Simulation summary

Task: estimate the rev-vdW-DF2 result for the surface dissociation step CHNH* + * → HCN* + H* on Al/Ru-terminated RuAl(110) (remark: this method missed its lab check).
Answer: activation energy from the adsorbed reactant 1.21 eV

Task: estimate the r2SCAN on HSE06 geometries result for Ti on Hf's site next to Y on Hf's site in monoclinic HfO2 (P21/c) (charge 0, spin 1/2, about C1 symmetry, nucleus: Ti with 6 O at 1.84 to 2.15 Å, part of the defect, 2.79 Å from the atom with the most spin) (remark: transition-metal guests' couplings missed their lab check; a lower, rearranged state exists; in a test radical the isotropic part was over 25% off the all-electron value).
Answer: ⁴⁷Ti isotropic hyperfine coupling constant 2.11 MHz and axial component of the ⁴⁷Ti hyperfine tensor, (A∥ − a_iso)/2 0.07 MHz

Task: estimate the r²SCAN result for a Zn atom (bonded to 4 O; 3.65 Å from the defect) at an O vacancy (charge 0; the missing O was bonded to 3 Ga; nearest metals Ga at 2.2 Å, Ga at 2.3 Å, Ga at 2.3 Å, Zn at 2.8 Å and Ga at 3.1 Å) in amorphous phase of In-Ga-Zn-O with 1:4:1 cation stoichiometry (remark: not checked against measurements; a learned potential made the glass; includes a lasting rearrangement of the glass; with the core hole its sign may differ).
Answer: initial-state zinc 1s core-electron binding energy minus its mean value in the film without defects -0.03 eV and ΔEB(Zn 1s, initial state) with respect to the same site in the defect-free cell 0.07 eV

Task: estimate the r2SCAN+rVV10 result for the band of the bend of NH bonded to C and two Co (the 3rd highest in wavenumber of 3 such; one mode per cell) at the reacting site after the step aniline → NHPh* + H* (aniline dissociates at a bond to H) on clean Co(0001) surface (cell area 0.8 nm²) (remark: not checked against measurements; the product may have lower forms).
Answer: IR band intensity per simulation cell (electric field along the surface normal) 5.0 km/mol

Task: estimate the rev-vdW-DF2//r2SCAN+rVV10 result for the removal of one surface atom as CF4(g) on 4H-SiC(11-20) with 18.6 F per nm² adsorbed onto the initially bare surface (1.07 nm² surface cell) (remark: not checked against measurements; a rebuilt layer, which a real surface needn't reach; an upper bound).
Answer: lowest removal energy found among the sites, with any ligands supplied by the surface 6.27 eV

Q: What does harmonic transition-state theory on optB88-vdW//rev-vdW-DF2 give for the reaction H2* → 2 H* on Si-terminated IrSi(011) (axes b < a < c) precovered with 7.6 Si per nm² (surface cell area 1.57 nm²) (remark: the same calculation in rev-vdW-DF2 missed its lab check on clean surfaces' barriers)?
A: The lg(k_fwd/s⁻¹) at 200 °C is 6.4, the lg(k_fwd/s⁻¹) at 300 °C is 7.0, the lg(k_fwd/s⁻¹) at 400 °C is 7.3, the log10 of the backward rate constant in site⁻¹ s⁻¹ at 300 °C and unit coverages is 1.8 and the log10 of the reaction probability per gas-surface collision at 300 °C is -4.5.

Task: estimate the LDA result for Ba- and Ta-codoped o-HfO2 (Pca2₁), Ba at 6.25% and Ta at 12.5% of the cation sublattice (relaxed lattice parameters and positions (zero stress), one Hf26Ta4Ba2O64 SQS, no configurational averaging).
Answer: direction-averaged clamped-strain static permittivity 23.4, static dielectric constant along the long a axis at fixed strain 21.4, ε22(0), electronic plus ionic, at fixed strain 25.9 and static dielectric tensor component ε33 at fixed strain, with 3 along the polar axis c 22.9

Task: estimate the HSE result for Hf on Y's site next to N on O's site in cubic Y2O3 (Ia-3) (charge +1, spin 1/2, on the Y site with 6 O at a mean 2.28 Å, about C1 symmetry, nucleus: O with 1 Hf at 2.17 Å and 3 Y at 2.30 to 2.33 Å, 2.77 Å from the atom with the most spin).
Answer: ¹⁷O hyperfine coupling (Axx + Ayy + Azz)/3 -9.86 MHz, axial component of the ¹⁷O hyperfine tensor, (A∥ − A_iso)/2 -6.57 MHz, ¹⁷O NQCC 1.25 MHz, EFG asymmetry parameter η 0.67, integrated spin magnetization in the atom's Voronoi volume 0.038 electrons and atomic s spin population ρs (PAW sphere) 0.001 electrons

Q: What does HSE06-D3(BJ)//r2SCAN+rVV10 give for the etch step (*O)SiF3 + ClF3(g) → *OClF2 + SiF4(g) (ClF3 breaking the last Si-O back bond; once the site has reacted with 1 HF) on α-quartz SiO2(0001) with a surface F density of 9.7 nm⁻² (1.44 nm² surface cell) (remark: one edge is a state of the slab's back; the saddle covers only a later part of the step)?
A: The calculated electronic band gap of the thin slab in the transition structure, with surface states included is 4.96 eV.

Task: estimate the r2SCAN on HSE06 geometries result for Co on Ti's site in anatase TiO2 (I41/amd) (charge -1, spin 2, about Cs symmetry, nucleus: Ti with 6 O at 1.92 to 1.99 Å, 3.7 Å from the atom with the most spin).
Answer: integrated spin magnetization in the atom's Voronoi volume 0.026 electrons

Task: estimate the G₀W₀@r2SCAN + r2SCAN+rVV10 relaxation energies result for C on Te's site in Bi3SbTe6 (R-3m) (an ordered alloy, on the 6c site with 3 Bi neighbours at a mean 3.07 Å) (remark: a lower state may be missing; spin-orbit coupling matters here, and is left out; not converged with the cell's size; not checked against measurements).
Answer: (−/2−) double acceptor level above the valence band 0.24 eV

Task: estimate the HSE06 on r2SCAN geometries result for an O atom (bonded to 2 In and 2 Ga; 3.59 Å from the defect) at an O vacancy (charge +2; the missing O was bonded to 2 In and 2 Ga; nearest metals In at 2.1 Å, Ga at 2.2 Å, In at 2.2 Å, Ga at 2.5 Å and Ga at 3.7 Å) in amorphous In-Ga mixed oxide with a molar In-to-Ga ratio of 2:1 (remark: such values missed their lab check; a learned potential made the glass).
Answer: ¹⁷O QCC (C_Q) 4.25 MHz

Task: estimate the HSE result for an O vacancy near the interface of amorphous La2O3 on amorphous SiO2 (2.4 Å into the amorphous La2O3 from interface 1, at a site bonded to 3 La) (remark: one site in one model; this method missed its lab check).
Answer: effective correlation energy U (negative for negative-U behavior), charge state 0 0.45 eV

Q: What does r2SCAN+rVV10 on rev-vdW-DF2 geometries give for an ordered monolayer of the alcohol C4H10O (R-OH → RO* + H*, R = butyl, H* on a surface anion) on pristine MgO(100) (3.79 molecules/nm², 1 per cell) (remark: not checked against measurements; protons moved, so the layer isn't quite the equation's product)?
A: The ΔE_rxn per molecule (vs uncoated surface + gas, negative if favourable) is -1.06 eV.

Q: What does transition-state theory on HSE06-D3(BJ)//r2SCAN+rVV10 give for the etch step (*Ge)(*GeH)GeF2 + HF(g) → (*GeH)GeF3 + *GeH (HF breaking the Ge-Ge back bond; once the site has reacted with 1 HF) on Ge(110) with a monolayer of H (one on each outermost Ge atom) (1.36 nm² surface cell) (remark: r2SCAN+rVV10 missed its lab check on barriers; a higher saddle may lie on the way)?
A: The log10 reaction rate (s⁻¹ per free site, from gas, 1 Torr, 25 °C) is -18.6, the log10 reaction rate (s⁻¹ per free site, from gas, 1 Torr, 250 °C) is -9.4, the log10 reaction rate (s⁻¹ per free site, from gas, 1 Torr, 600 °C) is -4.5, the log₁₀ of the surface reaction rate constant k (s⁻¹) from the adsorbed state at 25 °C is -14.6, the log₁₀ of the surface reaction rate constant k (s⁻¹) from the adsorbed state at 250 °C is -3.2 and the log₁₀ of the surface reaction rate constant k (s⁻¹) from the adsorbed state at 600 °C is 2.8.

Q: What does rev-vdW-DF2 give for the reaction Ni(tmeda)Cl2* + Al(N(CH3)2)2* → Ni(tmeda)Cl* + Al(N(CH3)2)2Cl* on Al-terminated NiAl(100) (tmeda: tetramethylethylenediamine) (remark: this method puts whole depositions too far uphill)?
A: The surface reaction energy ΔE, each adsorbate in its own cell is -0.49 eV.